## ScCuSn in P63mc
r2SCAN results
density of states at the Fermi level with spin-orbit coupling: 0.15 per eV per atom

## Mg4P2O in I4/mmm
r2SCAN results
Pugh's ratio B/G: 1.46
longitudinal wave speed cL: 8.04 km/s
S-wave velocity VS: 4.81 km/s
average sound velocity: 5.32 km/s
T_Debye: 636 K
minimum phonon thermal conductivity: 1.6 W/(m·K)

## BaU2S5 in P21/c
r2SCAN results
total spin magnetization with SOC: 3.79 μB per formula unit

## Mg2AuGa in P21/m
r2SCAN results
elastic tensor component C44: 32.1 GPa
elastic tensor component C55: 17.3 GPa
elastic tensor component C66: 51.6 GPa
elastic tensor component C15: 17.4 GPa
elastic tensor component C25: 4.3 GPa
elastic tensor component C35: 5.2 GPa

## CaZn(SO4)2 in C2/m
r2SCAN results
average Ca Bader charge: 1.70 e
average Zn Bader charge: 1.50 e
average S Bader charge: 4.10 e
average O Bader charge: -1.43 e

## Cu3Ag4 in I4/mmm
r2SCAN results
ΔHf: 0.08 eV per atom

## BaCuAuGe2 in I-4m2
r2SCAN results
magnitude of CQ(Cu): 0.572 MHz
position of the highest-frequency peak in the copper NQR spectrum: 0.286 MHz
Vzz at the Ge nucleus: 7.30 ×10²¹ V/m²
quadrupole asymmetry parameter for germanium: 0.59
magnitude of CQ(Ge): 34.6 MHz
position of the highest-frequency peak in the germanium NQR spectrum: 5.60 MHz

## Cs2CdI2Cl2 in I4/mmm
r2SCAN+rVV10 results
hull distance: 0.0 meV atom⁻¹
E_coh per atom: 2.90 eV per atom
D_calc: 4.40 g/cm^3
SOC-corrected formation energy: -1.692 eV per atom

## ordered Ta0.5Nb2.5W in I4/mmm
r2SCAN results
L*: 79
colour parameter a*: 1
colour coordinate b*: 1
C* value in CIELAB color space: 1

## Sc3Ir4Ga in R-3m
r2SCAN results
average Sc Bader charge: 1.63 e
average Ir Bader charge: -1.37 e
average Ga Bader charge: 0.62 e

## ZnNi2F6 in P42/mnm
r2SCAN+U shifted to the HSE06 gap results
refractive index for 589 nm light polarised normal to the c axis: 1.54
refractive index at 589 nm for light polarized along c: 1.57

## TiCo2Zn in P4/mmm
r2SCAN results
DOS(EF): 0.27 per eV per atom

## C6H5ClN6 in Pc
r2SCAN + SOC results
spin-orbit-induced spin splitting in the valence band: 0.00 meV
spin splitting ΔCB: 0.00 meV

## LiLu(CN2)2 in Pbcn
HSE06 results
calculated Eg: 4.91 eV

## Pd6Cu2Ge in C2/m
r2SCAN results
calculated Eg: 0.00 eV

## Ca2Rh5ZnB2 in P4/mbm
r2SCAN results
imaginary dielectric function ε2 (interband only) at 3 eV: 10
imaginary dielectric function ε2 (interband only) at 5 eV: 6.7